Simulation summary

| compound | symmetry | system | method | remark | result | observed |
|---|---|---|---|---|---|---|
| CsMgI3 | P63/mmc | - | DD-RSH-CAM with spin-orbit coupling | - | calculated Eg 5.14 eV | band gap = 4.8 eV (CsNiCl3 type, approximate value) |
| ZrNiCd | Cmcm | - | r²SCAN | - | lowest energy change on exchanging the positions of two dissimilar atoms 1.75 eV | - |
| SrNi2(AsO4)2 | I41cd | neutral O vacancy | r2SCAN+U | - | vacancy-induced Δμ_tot 0.00 Bohr magnetons | - |
| Ag2BeGeSe4 | I-4 | - | HSE | - | calculated lowest direct bandgap 1.69 eV | - |
| CuV5O12 | C2 | - | HSE | - | calculated Eg 1.14 eV | - |
| K4Nb2O7 | C2/m | (201) facet | r²SCAN | perhaps lowered by a distortion | γ_surf 0.35 J/m^2 | - |
| rhombohedral K2Sn2O3 | R-3m | - | r²SCAN | - | electronic part of the relative permittivity at the r²SCAN level 4.56 | - |
| LaBiO4 | C2/c | - | r²SCAN | - | calculated Eg 1.45 eV | - |